## orthorhombic HgCd3Te4 in Pmm2
HSE06 results
crystal density: 6.157 g/cc
mean nearest-neighbour distance: 2.841 Å
unit-cell edge length a: 4.643 Å
unit-cell parameter b: 9.280 Å
unit cell dimension c: 6.562 Å
mean Cd–neighbor distance (4 nearest neighbors): 2.842 Å

## tetragonal DyIrSi3 in I4mm
PBEsol results
crystal density: 8.693 g/cc
mean nearest-neighbour distance: 2.474 Å
unit-cell edge length a: 4.137 Å
unit cell dimension c: 9.797 Å
average nearest-neighbor distance at the 17-coordinate Dy site: 3.198 Å

## tetragonal CsBaBr3 in I4/mcm
HSE06 results
crystal density: 3.618 g/cc
mean nearest-neighbour distance: 3.303 Å
unit-cell edge length a: 8.583 Å
unit cell dimension c: 12.71 Å
average nearest-neighbor distance at the 6-coordinate Ba site: 3.186 Å
expt.: CsBaBr3 (phase not stated): density = 3.8 g/cm³ (single crystal, Eu-doped)

## monoclinic Ba4SnSiO8 in Pm
HSE06 results
crystal density: 5.206 g/cc
mean nearest-neighbour distance: 2.030 Å
unit-cell edge length a: 6.011 Å
unit-cell parameter b: 6.178 Å
unit cell dimension c: 7.524 Å
β angle of the conventional unit cell: 109.8 deg

## BeAg2GeS4 in I-42m
HSE06 results
crystal density: 4.451 g/cc
mean nearest-neighbour distance: 2.258 Å
unit-cell edge length a: 5.074 Å
unit cell dimension c: 12.33 Å
average nearest-neighbor distance at the 4-coordinate Ge site: 2.241 Å

## tetragonal TaNbCo6 in P4/mmm
r2SCAN results
crystal density: 11.16 g/cc
mean nearest-neighbour distance: 2.546 Å
unit-cell edge length a: 3.601 Å
unit cell dimension c: 7.201 Å
average nearest-neighbor distance at the 12-coordinate Nb site: 2.546 Å

## orthorhombic TiHfB2 in Amm2
r2SCAN results
crystal density: 8.734 g/cc
mean nearest-neighbour distance: 2.140 Å
unit-cell edge length a: 3.137 Å
unit-cell parameter b: 3.396 Å
unit cell dimension c: 8.853 Å
average nearest-neighbor distance at the 7-coordinate Hf site: 2.492 Å

## tetragonal Ti3HfCu2 in P4/mmm
r2SCAN results
crystal density: 7.710 g/cc
mean nearest-neighbour distance: 2.703 Å
unit-cell edge length a: 3.056 Å
unit cell dimension c: 10.36 Å
average distance from the Ti site to its first coordination shell: 2.859 Å

## trigonal Sr4B2O6BrCl in P3m1
r2SCAN results
crystal density: 3.907 g/cc
mean nearest-neighbour distance: 1.966 Å
unit-cell edge length a: 5.292 Å
unit cell dimension c: 10.22 Å
average distance from the Sr site to its first coordination shell: 2.633 Å

## trigonal LaYAl2In2 in P-3m1
PBEsol results
crystal density: 5.954 g/cc
mean nearest-neighbour distance: 2.911 Å
unit-cell edge length a: 4.720 Å
unit cell dimension c: 7.393 Å
average nearest-neighbor distance at the 3-coordinate Al site: 2.725 Å

## In4GaAs2Bi3 in R3m
r2SCAN results
crystal density: 6.553 g/cc
mean nearest-neighbour distance: 2.731 Å
unit-cell edge length a: 4.538 Å
unit cell dimension c: 55.66 Å
average nearest-neighbor distance at the 4-coordinate Bi site: 2.835 Å

## CsMgBeCl5 in P1
PBEsol results
crystal density: 2.498 g/cc
mean nearest-neighbour distance: 2.269 Å
unit-cell edge length a: 5.620 Å
unit-cell parameter b: 5.964 Å
unit cell dimension c: 7.753 Å
mean Be–neighbor distance (4 nearest neighbors): 2.025 Å

## monoclinic Sc4GeO8 in C2/m
r2SCAN results
crystal density: 4.073 g/cc
mean nearest-neighbour distance: 1.967 Å
unit-cell edge length a: 12.18 Å
unit-cell parameter b: 3.094 Å
unit cell dimension c: 9.902 Å
β angle of the conventional unit cell: 123.8 deg

## cubic CdZnAl4O8 in F-43m
r2SCAN results
crystal density: 4.917 g/cc
mean nearest-neighbour distance: 1.935 Å
unit-cell edge length a: 8.237 Å
average nearest-neighbor distance at the 6-coordinate Al site: 1.928 Å

## tetragonal YAu4CuGa2 in P4/mmm
r2SCAN results
crystal density: 12.61 g/cc
mean nearest-neighbour distance: 2.791 Å
unit-cell edge length a: 4.535 Å
unit cell dimension c: 6.912 Å
average nearest-neighbor distance at the 13-coordinate Au site: 2.977 Å

## rhombohedral GeSn2S3Se3 in R3
r2SCAN+D3(BJ) results
crystal density: 5.053 g/cc
mean nearest-neighbour distance: 2.519 Å
unit-cell edge length a: 6.349 Å
unit cell dimension c: 18.16 Å
average nearest-neighbor distance at the 3-coordinate Ge site: 2.466 Å

## tetragonal Hf4CB3 in P4/mmm
r2SCAN results
crystal density: 11.57 g/cc
mean nearest-neighbour distance: 2.348 Å
unit-cell edge length a: 3.378 Å
unit cell dimension c: 9.535 Å
average nearest-neighbor distance at the 6-coordinate B site: 2.398 Å

## orthorhombic Sr4Ir2Pt2CN3 in Fmmm
r2SCAN results
crystal density: 8.610 g/cc
mean nearest-neighbour distance: 2.163 Å
unit-cell edge length a: 7.518 Å
unit-cell parameter b: 7.659 Å
unit cell dimension c: 15.80 Å
mean N–neighbor distance (2 nearest neighbors): 1.906 Å

## monoclinic Ga2CrN3 in C2/m
PBEsol results
crystal density: 7.037 g/cc
mean nearest-neighbour distance: 2.081 Å
unit-cell edge length a: 13.04 Å
unit-cell parameter b: 2.968 Å
unit cell dimension c: 2.920 Å
β angle of the conventional unit cell: 102.9 deg

## tetragonal TlAlS2 in I-4m2
HSE06 results
crystal density: 5.282 g/cc
mean nearest-neighbour distance: 2.543 Å
unit-cell edge length a: 3.664 Å
unit cell dimension c: 13.84 Å
average nearest-neighbor distance at the 16-coordinate Tl site: 3.565 Å

## cubic CaLaAg2 in Fm-3m
r2SCAN results
crystal density: 6.217 g/cc
mean nearest-neighbour distance: 3.247 Å
unit-cell edge length a: 7.499 Å
average nearest-neighbor distance at the 6-coordinate Ca site: 3.247 Å

## BaBeSnO4 in Cm
HSE06 results
crystal density: 4.884 g/cc
mean nearest-neighbour distance: 1.806 Å
unit-cell edge length a: 9.225 Å
unit-cell parameter b: 5.609 Å
unit cell dimension c: 5.277 Å
β angle of the conventional unit cell: 125.0 deg

## CuAuV2O6 in R3
HSE06 results
crystal density: 6.442 g/cc
mean nearest-neighbour distance: 1.818 Å
unit-cell edge length a: 4.976 Å
unit cell dimension c: 16.53 Å
mean Cu–neighbor distance (6 nearest neighbors): 2.544 Å
mean Au–neighbor distance (6 nearest neighbors): 2.455 Å

## tetragonal In5AlSb6 in P-4m2
r2SCAN results
crystal density: 5.395 g/cc
mean nearest-neighbour distance: 2.800 Å
unit-cell edge length a: 4.591 Å
unit cell dimension c: 19.45 Å
average nearest-neighbor distance at the 4-coordinate Sb site: 2.811 Å

## hexagonal Rb2Zn2AsSb in P-6m2
r2SCAN results
crystal density: 4.429 g/cc
mean nearest-neighbour distance: 2.930 Å
unit-cell edge length a: 4.409 Å
unit cell dimension c: 11.10 Å
average nearest-neighbor distance at the 12-coordinate Rb site: 3.766 Å

## HfZrMoTe6 in P3m1
r2SCAN+rVV10 results
crystal density: 7.294 g/cc
mean nearest-neighbour distance: 2.838 Å
unit-cell edge length a: 3.844 Å
unit cell dimension c: 20.12 Å
average nearest-neighbor distance at the 6-coordinate Mo site: 2.777 Å

## hexagonal Ti3IrPdIn3 in P-6
r2SCAN results
crystal density: 9.111 g/cc
mean nearest-neighbour distance: 2.714 Å
unit-cell edge length a: 7.343 Å
unit cell dimension c: 3.070 Å
average nearest-neighbor distance at the 11-coordinate Pd site: 2.840 Å

## L21 Fe2MnGa
r2SCAN results
remark: not the ground state
crystal density: 7.895 g/cc
mean nearest-neighbour distance: 2.527 Å
unit-cell edge length a: 5.837 Å
average nearest-neighbor distance at the 8-coordinate Fe site: 2.527 Å

## orthorhombic CoNi2Cu3Zn3Al3 in Cmm2
r2SCAN results
crystal density: 7.362 g/cc
mean nearest-neighbour distance: 2.469 Å
unit-cell edge length a: 4.031 Å
unit-cell parameter b: 12.09 Å
unit cell dimension c: 5.962 Å
mean Ni–neighbor distance (8 nearest neighbors): 2.472 Å

## tetragonal HfPtAu2 in P4/mmm
r2SCAN results
crystal density: 18.01 g/cc
mean nearest-neighbour distance: 2.822 Å
unit-cell edge length a: 3.991 Å
unit cell dimension c: 4.444 Å
average nearest-neighbor distance at the 12-coordinate Au site: 2.932 Å

## tetragonal Na2HOCl in P4mm
r2SCAN+D3(BJ) results
crystal density: 2.191 g/cc
mean nearest-neighbour distance: 1.868 Å
unit-cell edge length a: 4.520 Å
unit cell dimension c: 3.651 Å
average nearest-neighbor distance at the 2-coordinate Na site: 2.280 Å

## fluorite-type SrCl2
HSE06+D3 results
crystal density: 3.108 g/cc
mean nearest-neighbour distance: 3.019 Å
unit-cell edge length a: 6.971 Å
average nearest-neighbor distance at the 3-coordinate Cl site: 3.019 Å
expt.: density = 3.052 g/cm³ (fluorite, 300 K, X-ray density), a = 6.98 Å (C1 (fluorite or antifluorite type))